At the PBEsol on HSE06 geometries level, Si substituting for Hf neighboring Zr substituting for Hf (Si_Hf–Zr_Hf) in ferroelectric orthorhombic HfO2 (charge -1, spin 1/2, about C1 symmetry, nucleus: O with 3 Hf at 2.08 to 2.14 Å, 2.61 Å from the atom with the most spin) (remark: the electron may be partly the host's own) shows a ¹⁷O isotropic hyperfine coupling constant of -45.0 MHz, an A_dip(¹⁷O) (A∥ = A_iso + 2A_dip) of -4.78 MHz, a CQ(¹⁷O) of -1.02 MHz and a Voronoi spin population of the atom of 0.051 electrons. According to PBEsol on HSE06 geometries, Cr on Al's site in alpha-Al2O3 in R-3c (charge +1, spin 1, about C1 symmetry, nucleus: Al with 6 O at 1.85 to 1.96 Å, 3.27 Å from the atom with the most spin) (remark: the isotropic part lacks core polarization) has an isotropic component of the aluminum-27 hyperfine interaction of 6.70 MHz and a ²⁷Al anisotropic hyperfine constant b (A∥ = a + 2b) of 0.93 MHz. According to ωB97M-V/SMD//B3LYP-D4, the third transition state for neutral hydrolysis of the Si-O bond of Si(OH)2F-OSiH3, a cluster model of SiO2, in pure water (2 further explicit waters, in pure water, associative path; at this point: H transfer) has a Wiberg bond index (WBI) for the Si-O bond to the departing group of 0.45, a q_IAO(central Si) of 1.91 e and a net atomic charge of the leaving O from IAO population analysis of -0.93 e. According to HSE06, S substituting for N neighboring a missing Al atom (S_N–v_Al) in AlN (charge -1, spin 1/2, about C1 symmetry, nucleus: N with 4 Al at 1.88 to 1.90 Å, 2.89 Å from the atom with the most spin, the higher in isotropic coupling's size of 2 such) has an isotropic part of the nitrogen-14 hyperfine tensor of 4.21 MHz, a dipolar hyperfine coupling T of ¹⁴N (A∥ = A_iso + 2T) of 2.27 MHz, a ¹⁴N nuclear quadrupole coupling constant of 0.11 MHz, an asymmetry of the EFG tensor of 0.39, a Voronoi spin population of the atom of 0.038 electrons and a spin-up minus spin-down s occupation in the atom's PAW sphere of 0.002 electrons. At the r²SCAN level, B substituting for C neighboring S substituting for C (B_C–S_C) in 4H-SiC in P63mc, No. 186 (4H polytype, charge 0, C1 but nearly Cs symmetry, atom: the defect's B, with 4 Si as neighbours) shows a highest single-atom vibrational wavenumber with all other atoms frozen of 861 cm^-1, an Einstein-oscillator wavenumber ν̃_E for one atom vibrating along its second-stiffest axis in an otherwise rigid lattice of 820 cm^-1 and a lowest principal Einstein frequency of the atom with the rest of the lattice held fixed of 778 cm^-1. At the rev-vdW-DF2 level, N2H4 on Mo(321) with 1.2 preadsorbed C6H6 per nm² (A = 1.67 nm²) shows a net adsorbate charge (Bader partitioning of the electron density) of 0.01 e, a ΔΦ (after minus before adsorption) of -0.59 eV and a highest adsorbate normal-mode frequency (harmonic approximation) of 3392 cm^-1. According to transition-state theory on RPBE//r2SCAN+rVV10, the reaction O-H* + AlH3(NMe3) → O-AlH2(NMe3)* + H2 (first ligand exchange) on α-cristobalite SiO2(101) at a hydroxyl coverage of 4.9 nm⁻² (one OH per silanol Si) (simulation cell of area 1.63 nm²) (remark: r2SCAN+rVV10 missed its lab check on barriers; this method's largest rise lies between other states) has a log_10 r for barrier crossing from the gas phase (r in s⁻¹ per unoccupied site, p = 1 Torr, T = 100 °C) of -7.5, a log_10 r for barrier crossing from the gas phase (r in s⁻¹ per unoccupied site, p = 1 Torr, T = 200 °C) of -5.9, a log_10 r for barrier crossing from the gas phase (r in s⁻¹ per unoccupied site, p = 1 Torr, T = 300 °C) of -4.8 and a log_10 r for barrier crossing from the gas phase (r in s⁻¹ per unoccupied site, p = 1 Torr, T = 400 °C) of -4.1. According to r²SCAN, InAs in F-43m, No. 216 (constant hydrostatic P = 8 GPa, tension ∥ [100], other σij relaxed, σ and ε referenced to the state under P alone) has a volume strain εV in tension at ε = 15% of 3.0 % and a volume strain εV in tension at ε = 17.5% of 3.7 %. At the ωB97X-D3(BJ) level, the prereaction complex for the ligand exchange HfH3Cl(g) + AlH3(g) → HfH4(g) + AlH2Cl(g) (spin multiplicity 1) shows an aluminum–chlorine distance for the bond that the reaction forms of 4.40 angstrom and a MBO(Al–Cl) for the bond formed during the reaction of 0.00. At the DD-RSH-CAM level, B substituting for Ga (B_Ga) in monoclinic Ga2O3 (4i site, CN = 4 (O), mean d = 1.85 Å) shows a luminescence band width at 300 K for capture of an electron by the defect with charge +1 of 0.78 eV. At the r²SCAN level, vanadium substituting for Ga in GaAs (ground-state structure at each charge state q) shows a relaxation volume in charge state 0 of 1.8 Å^3, a dE_f/dε for biaxial strain in the (001) plane, tension positive, q = 0 of -10 meV/% and a ∂E_form/∂ε for [110] uniaxial loading with free lateral relaxation, tensile strain positive, charge 0 of -5 meV/%. At the r2SCAN molecular dynamics level, a struck N lattice atom in Si2N2O (sinoite phase, lattice parameters c < b < a, knock-on atom bound to 3 Si, supercell of 200 atoms at 0 K, launched with 17.2 eV in the [-0.17 1 -0.64] direction, 54° from head-on toward a bonded neighbour, Si atom 1.0 Å ahead and 1.4 Å off the launch line, single run) shows a recoil atom displacement after 2.92 fs of 0.44 angstrom, a recoil atom displacement after 3.66 fs of 0.54 angstrom, a recoil atom displacement after 5.18 fs of 0.73 angstrom, a recoil atom displacement after 7.68 fs of 1.02 angstrom, a recoil atom displacement after 11.63 fs of 1.38 angstrom and a recoil atom displacement after 18.15 fs of 1.79 angstrom. At the HSE06 level, Bi on a lattice site neighboring C on a lattice site (Bi_Ge–C_Ge) in Ge (at the measured lattice, charge 0, spin 1/2, about C3v symmetry, nucleus: Bi with 1 C at 2.56 Å and 3 Ge at 2.71 to 2.72 Å, part of the defect, 2.56 Å from the atom with the most spin) (remark: the isotropic part lacks core polarization) shows an isotropic ²⁰⁹Bi hyperfine coupling a of 7680 MHz and a b for ²⁰⁹Bi (A∥ = a + 2b) of -8.06 MHz. According to r²SCAN, an In atom (bonded to 5 O at 2.03 to 2.54 Å) in amorphous 4:1:1 indium-gallium-zinc oxide (quenched sample no. 5, free of defects) (remark: such values missed their lab check, which had only other elements; a learned potential made the glass) has a nuclear quadrupole interaction constant C_Q(¹¹⁵In) of -313 MHz and an asymmetry ηQ of the quadrupole coupling tensor of 0.60. At the harmonic transition-state theory on r2SCAN+rVV10//rev-vdW-DF2 level, the reaction Rh(EtCp)(cod)* → Rh(cyclo[CCH2CH2CHCHCH2CH2CH])(EtCp)* + H* on Rh(211) precovered with 1.1 (EtCp) per nm² (1.78 nm² cell, cod: 1,5-cyclooctadiene) (remark: the same calculation in rev-vdW-DF2 missed its lab check on clean surfaces' barriers; DFT didn't follow the whole path; the slab's lower magnetic state isn't used; may be too fast, as any rise to the separated fragments isn't counted) shows a decadic logarithm of the reactive sticking coefficient at 300 °C in the absence of blocking by the layer of 0.0. At the G0W0@ωB97X-D3(BJ)//ωB97X-D3(BJ) level, gaseous GaMe(tBu) (name: (tert-butyl)(methyl)gallium) (remark: not checked against measurements) shows a binding energy of the occupied level numbered 13 from the HOMO, degenerate sets counted once of 21.7 eV, a binding energy of the occupied level numbered 14 from the HOMO, degenerate sets counted once of 22.2 eV, a binding energy of the occupied level numbered 15 from the HOMO, degenerate sets counted once of 25.3 eV, a binding energy of the occupied level numbered 16 from the HOMO, degenerate sets counted once of 25.3 eV and a binding energy of the occupied level numbered 17 from the HOMO, degenerate sets counted once of 25.6 eV. According to r2SCAN+rVV10 on rev-vdW-DF2 geometries, an ordered monolayer of C6H6O (R-OH → RO* + H*, R = phenyl, H* on a surface anion) on TiO2(101) (anatase, clean surface) (molecular coverage 3.45 nm⁻², 2 per periodic cell) (remark: this kind of calculation missed its lab check; such changes were mostly too negative) has a coating-induced vacuum level shift without band bending of -1.08 eV. At the PBEsol on HSE06 geometries level, Cu substituting for Zn neighboring Li substituting for Zn (Cu_Zn–Li_Zn) in ZnO (charge -1, spin 1/2, about Cs symmetry, nucleus: Cu with 4 O at 1.86 to 2.02 Å, part of the defect and with the most spin) (remark: transition-metal guests' couplings missed their lab check; much of the isotropic part may be the PAW potential's error; the orbital term is left out, and may be large) shows a ⁶³Cu isotropic hyperfine constant of -127 MHz. At the HSE06 level, the H-decorated V_Si near the SiO2/polar-face 4H-SiC interface (0.7 Å inside 4H-SiC from interface 1, SiO2/4H-SiC on the (0001) Si face) (remark: one site in one model; the defect moves or rebonds away from this site; includes a wider rearrangement of the stack; not checked against measurements) shows a binding energy (positive if bound) relative to interstitial H 7.0 Å into the 4H-SiC, Fermi level at mid-gap of 4H-SiC of 2.63 eV. According to collision-limit rate theory on PBE0-D3(BJ)//ωB97X-D3(BJ), gas-phase protolytic ligand exchange between InF3 and CH3CH(CH3)OH forming In(CH3CH(CH3)O)F2 and HF (remark: the same calculation in ωB97M-V missed its lab check on rates; no saddle was found, and the real rate may be far lower; the pair may be trapped as a complex) has a decadic logarithm of an upper limit on the reaction rate constant in cm³ per molecule per second at 100 °C in the high-pressure limit of -12.2, a decadic logarithm of an upper limit on the reaction rate constant in cm³ per molecule per second at 200 °C in the high-pressure limit of -12.0, a decadic logarithm of an upper limit on the reaction rate constant in cm³ per molecule per second at 300 °C in the high-pressure limit of -11.8 and a decadic logarithm of an upper limit on the reaction rate constant in cm³ per molecule per second at 400 °C in the high-pressure limit of -11.7. At the r2SCAN+rVV10 on rev-vdW-DF2 geometries level, an ordered monolayer of the carboxylic acid C9H18O2 (R-COOH → RCOO* + ½ H2, R = octyl) on bare Al(111) substrate (molecular coverage 4.84 nm⁻², 1 per periodic cell) (remark: not checked against measurements; a thicker slab binds a little more weakly) shows an average reaction energy per adsorbate (uncoated surface and gas as reference, negative = favourable) of -2.35 eV. According to HISS, a regular Si-Si bond with added N near the interface of Si4O5N2 on Si(001) (1.0 Å into the Si from interface 1) (remark: one site in one model; not checked against measurements) has an E_bind of N (isolated-atom reference, positive = stable against loss of the atom), same charge 0 with and without the atom of 4.85 eV, a N detachment energy to a free atom (electron chemical potential at the Si valence band top, positive if bound) of 4.85 eV, a N binding energy with respect to the isolated atom, Fermi energy at the centre of the Si band gap (positive if binding is favourable) of 5.11 eV and a N detachment energy to a free atom (electron chemical potential at the Si conduction band bottom, positive if bound) of 5.81 eV. At the rev-vdW-DF2 level, the band of the Si-H stretch of SiH bonded to three Si (2 modes per cell) beside the reacting site before the step SiHCl3(g) → SiHCl2* + Cl* (at two bonded surface atoms (bare Ge and bare Ge)) on otherwise H-terminated Si(110) (simulation cell of 1.3 nm²) (remark: not checked against measurements) shows a surface-normal component of the infrared intensity per cell of 15 km/mol. At the r²SCAN level, a Zn atom (bonded to 4 O; 2.62 Å from the defect) at interstitial H (charge +1; as a hydroxyl; nearest metals Zn at 2.4 Å, Zn at 2.4 Å, Zn at 2.6 Å, Ga at 2.7 Å and Zn at 2.7 Å) in a-GaZnO (Ga:Zn = 1:1) (remark: not checked against measurements; a learned potential made the glass; includes a lasting rearrangement of the glass; without the cell's charged background, about 0.2 eV higher per unit of positive charge; with the core hole its sign may differ) shows a Zn 1s XPS binding energy shift (initial-state approximation) referenced to the mean of all Zn sites in the defect-free film of -0.49 eV and an initial-state zinc 1s core-electron binding energy minus that of the same atom without the defect of -0.12 eV.